First-principles data

Calculations on Cu7AuGa8O16 in C2/m with r2SCANh yield a formation energy of -1.5 eV per atom.
With DFT-r2SCAN, we obtain for a Sm3Au3Sb4(310) slab in I-43d (remark: may be polar) a surface energy of 1.0 J/m².
With DFT-HSE06, we obtain for Ag2CdGeSeS3 in Cm a volume of 24 Å³ per atom.
With the study of a defect (r2SCAN+rVV10, against HSE06's band edges), we obtain for interstitial Ag in BeGeSb2 in I-42d a defect's formation energy in mid-gap, under the growth that favours it of 1.62 eV and an interstitial's formation energy in mid-gap, from its element of 1.62 eV.
Calculations on a Ga3VO6(111) slab in Ia-3 (on: cation) with r2SCAN+U yield an adsorption energy of H2O on a metal or metalloid ion of -1.08 eV, an adsorption energy of NH3 on a metal or metalloid ion of -1.27 eV and an adsorption energy of H2O on a metal or metalloid ion less that of NH3 of 0.19 eV.
Calculations on LiRhGe4 in I4/mcm with r2SCAN+rVV10 yield a shear modulus of 72 GPa and a Young's modulus of 173 GPa.
With r2SCAN+rVV10, we obtain for a neutral Se vacancy in Zn2GeSe4 in I-42m (Se-rich) a formation energy of 2.3 eV.
With the study of a defect (r2SCAN, against HSE06's band edges), we obtain for a Sb atom occupying a Ti lattice site (Sb_Ti) in ordered Hf0.75Ti0.25O2 in I-42m a defect's formation energy in mid-gap, under the growth that favours it of 0.02 eV.
With r2SCAN+rVV10, we obtain for the (110) surface of wolframite-type InVO4 in P2/c a surface energy of 1.2 J/m².
Calculations on Pb3Nb4O13 in R3m with DFT-HSE06 yield a calculated band gap of 3.9 eV. As measured, Pb3Nb4O13 (phase not stated) has a band gap of 2.95 eV.
With DFT-r2SCAN, we obtain for Nb2Be3Al in P6_3/mmc a formation energy of -0.3 eV per atom.
Calculations on a Ca2Au6Sb(21-30) slab in P-3m1 with DFT-r2SCAN yield a surface energy of 0.7 J/m².
Calculations on caesium trifluoromethoxide (CsCOF3) in P2_1/c with r2SCAN+rVV10 yield a volume of 17 Å³ per atom.
Calculations on a BaCaGdBiO6(001) slab in P-1 with DFT-r2SCAN yield a surface energy of 0.9 J/m².
With the study of a defect (r2SCAN, against HSE06's band edges), we obtain for a W atom occupying an Ag lattice site (W_Ag) in Ag3Cu3P2S8 in P1 a defect's formation energy in mid-gap, under the growth that favours it of 4.01 eV.
Calculations on LiPd2Ag3 in Cmmm with DFT-r2SCAN yield a shear modulus of 35 GPa and a Young's modulus of 95 GPa.